CsK2AsO4 [#121], -0.5% uniaxial strain along [110] by HSE06 => calculated band gap 5.21 eV
LaVSe4 (lanthanum vanadium selenide) [#88] by MS2 => calculated band gap 0.64 eV
ordered Al0.625Ga0.375As [#25] by PBEsol => calculated band gap 1.03 eV
Ti6Bi2P (titanium bismuth phosphide) [#189] by HSE06 => calculated band gap 0.00 eV